Li_Be in BeGeP2 (No. 122) (1 out of 8) was studied in revPBE (remark: doubtful), where its net magnetic moment of the simulation cell (spin only) equals 0.001 Bohr magnetons and its maximum site-projected spin moment equals 0.000 Bohr magnetons.
Within revTPSS, PbSnCs2Br6 (No. 123) (remark: doubtful: it includes the strain energy of another functional's geometry) is found to have an enthalpy of mixing ΔH_mix from the Pm-3m end members CsPbBr3 and CsSnBr3 of 1.167 meV per atom.
Within PBE, the (110) AgSe surface (No. 216) (film thickness 6.3 Å) is found to have a theoretical bandgap of 0.00 eV.
Within MEAM (force field), CoTi5 (No. 166) (remark: doubtful: it relaxed to a cell whose proportions differ from the given one's by over 8%) is found to have a shear modulus (VRH average) of 58.91 GPa, a VRH-averaged elastic modulus E of 152.4 GPa, a maximum zone-centre vibrational frequency of the computational cell of 394.7 cm^-1, a mixing energy relative to Ti and Co in the P63/mmc structure of -70.07 meV per atom, a νH of 0.293 and an isotropic aggregate VP of 6.277 km s⁻¹.
Within PBEsol, the (0001) Fe2Mn surface (No. 164) (film thickness 9.5 Å) (remark: doubtful) is found to have a magnetic moment of 1.24 μB per atom.
Bi_Te (4-fold site) in AlNaTe2 (No. 38) (1 out of 18) was studied in LDA (remark: doubtful: it includes the strain energy of another functional's geometry), where its energy of substitution equals 1.14 eV.
A 2D form of GeGa2Te4 (No. 160) (1L) was studied in rVV10, where its mean distance to the closest neighbouring atom equals 2.829 Å, its out-of-plane distance between the outermost atoms equals 10.48 Å and its lattice constant a equals 4.115 Å.
Within PBEsol, a (10-10) film of SnCu (about 11 Å thick, with Ti for the outermost Sn) is found to have a theoretical bandgap of 0.00 eV.
Within PBE+D3(BJ), a (101) film of AgIn2 (about 9 Å thick, with Au for the outermost In) is found to have a work function φ of 3.90 eV.
Neutral v_S (next to 1 Mg, 1 Si and 2 Zn) in Zn2Mg2SiGeS8 (No. 12) (28-atom host supercell) was studied in r2SCAN, where its average outward displacement of the defect's nearest neighbors equals 0.662 Å and its displacement d_max of the most displaced host atom equals 1.734 Å.
Within PBE, the (110) L10 PdNi surface (film thickness 9.6 Å) is found to have a magnetic moment of 0.58 μB per atom.
Within r2SCAN+rVV10, Cu substituting for Pd in PdNiAuAg (Cm) (25% Cu) is found to have a net magnetic moment of the simulation cell (spin only) of 3.292 Bohr magnetons and a maximum site-projected spin moment of 0.871 Bohr magnetons.
Within PBEsol, Mg2SnSiN4 (Pc) is found to have an avg. distance from Si to its 4 NNs of 1.780 Å.
Within PBE, Te3SeO12 (No. 2) is found to have a ρ_calc of 5.695 g/cm^3, a mean distance to the closest neighbouring atom of 1.898 Å, a lattice constant a of 5.041 Å, a unit cell dimension b of 5.197 Å, a c-axis lattice parameter of 7.276 Å and an avg. distance from Te to its 6 NNs of 1.951 Å.
BiNiP (No. 29) was studied in PBEsol, where its lattice constant a equals 6.004 Å, its unit cell dimension b equals 5.851 Å, its c-axis lattice parameter equals 6.076 Å, its ρ_calc equals 9.293 g/cm^3, its mean distance to the closest neighbouring atom equals 2.377 Å and its min. internuclear distance equals 2.235 Å.
the (001) NaSb surface (No. 14) (film thickness 5.6 Å) was studied in HSE06@PBE, where its ionization energy equals 3.94 eV.